Computed values

r²SCAN+rVV10 run on Ru(0001), with a quarter layer of O in hcp hollows (2×2), band of the C-C stretch of CH bonded to two C and Pt (mixed with the bend of CH bonded to two C and Pt; the 2nd highest in wavenumber of 4 such; one mode per cell) at the reacting site after the step Pt(MeCp)Me3 → C9H15Pt* + H* (Pt(MeCp)Me3 dissociates at a C-H bond of the ring's methyl), 1.0 nm² cell (remark: not checked against measurements; the product may have lower forms) finished: IR intensity per cell with the field normal to the surface = 4.9 km/mol
r²SCAN run on amorphous InZnO_x (In/Zn = 1/5), In atom (bonded to 4 O at 2.05 to 2.11 Å), defect-free, quenched sample 5 (remark: such values missed their lab check, which had only other elements; a learned potential made the glass) finished: C_Q(¹¹⁵In) = -209 MHz, η (EFG) = 0.29
DD-RSH-CAM run on Ge4SeS3 (space group P-1), Re on Ge's site, an ordered alloy, on the 2i site with 2 S + 1 Se neighbours at a mean 2.48 Å finished: minimum Re–S interatomic distance in charge state +1 = 2.37 Å, Re displacement from the ideal lattice site, charge state +1 = 0.81 Å, minimum Re–S interatomic distance in charge state 0 = 2.37 Å, Re displacement from the ideal lattice site, charge state 0 = 0.89 Å, minimum Re–S interatomic distance in charge state -1 = 2.35 Å, Re displacement from the ideal lattice site, charge state -1 = 0.89 Å
G0W0@ωB97X-D3(BJ)//ωB97X-D3(BJ) run on gaseous AlCl2(iPr-amd), name: dichloro(N,N'-diisopropylacetamidinato)aluminium (remark: not checked against measurements) finished: E_B of occupied level 8 (numbered from the HOMO, degenerate levels grouped) = 12.8 eV, E_B of occupied level 9 (numbered from the HOMO, degenerate levels grouped) = 12.9 eV, E_B of occupied level 10 (numbered from the HOMO, degenerate levels grouped) = 13.4 eV, E_B of occupied level 11 (numbered from the HOMO, degenerate levels grouped) = 14.0 eV, E_B of occupied level 12 (numbered from the HOMO, degenerate levels grouped) = 14.1 eV, E_B of occupied level 13 (numbered from the HOMO, degenerate levels grouped) = 14.7 eV